First-principles data

r2SCAN+rVV10 predicts that adsorbed SiH3(NiPr2) on unpassivated Ge(100) with a p(2×2) buckled-dimer reconstruction (undissociated, 0.78 molecules/nm²) has a Q_Bader(adsorbate), net of 0.09 e and a shift in the local vacuum level above the surface upon adsorption of -0.84 eV.

rev-vdW-DF2//r2SCAN+rVV10 gives the reaction SiH3CH3(g) → SiH3* + CH3* (dissociative adsorption; the two halves go to the two atoms of one dimer) at whichever two nearby dimer atoms give the lowest path (bare Si and bare Si) on clean Si(001)-(2×1) (surface supercell of 2.36 nm²) (remark: not checked against measurements) an adsorption energy before reaction (negative if bound) of -0.55 eV and a reaction energy relative to the separated reactants of -2.13 eV.

r²SCAN predicts that an O atom (bonded to 2 In and 2 Zn at 2.04 to 2.10 Å) in amorphous oxide of In and Zn in the atomic ratio 1:1 (undefected host, quenched structure no. 4) (remark: such values missed their lab check; a learned potential made the glass; the sign means little, as η is near 1) has a C_Q(¹⁷O) of 2.99 MHz and an asymmetry parameter of the nuclear quadrupole interaction of 0.92.

LAK on r2SCAN geometries predicts that an In atom (bonded to 5 O; to 6 O without the defect; 2.47 Å from the defect) at an O vacancy holding one H (charge +1; as H on metal; the missing O was bonded to 4 In; nearest metals In at 2.0 Å, In at 2.3 Å, In at 2.5 Å, In at 2.7 Å and In at 3.6 Å) in In-Ga-Zn oxide (amorphous, 2:1:1 metal atomic ratio) (remark: such values missed their lab check, which had only other elements; a learned potential made the glass) has a ¹¹⁵In quadrupole coupling C_Q (eQV_zz/h) of 340 MHz.

ωB97M-V//ωB97X-D3(BJ) predicts that the gas-phase dissociative ionization e⁻ + SnH2(OH)2 → SnH2(OH)⁺ + OH + 2 e⁻ (remark: not checked against measurements) has a thermochemical onset at 0 K of 11.38 eV.

r2SCAN+rVV10 predicts that wurtzite AlN with 16.7% Zn and 16.7% Ti on the cation sublattice (zero external stress, single Al32Zn8Ti8N48 SQS cell, lowest-lying free (unconstrained) switching path found, 48-f.u. cell) (remark: not checked against measurements) has a barrier height for polarization switching of 86.8 meV per formula unit.

HSE06 ΔSCF on r2SCAN+rVV10 geometries predicts that a Hf atom (in Cl3Hf; bonded to 3 Cl, and to 2 O of the surface) of the adsorbed product of the step O-H* + HfCl4 → O-HfCl3* + HCl on α-cristobalite SiO2(101) with 4.9 Q³ silanols/nm² (surface concentration Γ = 0.61 nm⁻²) (remark: not checked against measurements; the product may have lower forms; less sure for a transition metal in a compound) has a Hf 4f7/2 chemical shift referenced to the hafnium atom bonded to 4 Cl in the free HfCl4 molecule of -0.99 eV.

r²SCAN predicts that an O atom (bonded to 2 In, 1 Ga and 1 Zn; 2.53 Å from the defect) at an O vacancy holding two H (charge 0; as two H on metals; the missing O was bonded to 2 In and 2 Ga; nearest metals Ga at 1.8 Å, In at 2.1 Å, Ga at 2.4 Å, In at 2.5 Å and In at 3.6 Å) in non-crystalline InGaZnO4 formed by cooling at 270 kelvin per picosecond (remark: such values missed their lab check; a learned potential made the glass) has a C_Q(¹⁷O) of 4.18 MHz and an asymmetry parameter of the nuclear quadrupole interaction of 0.55.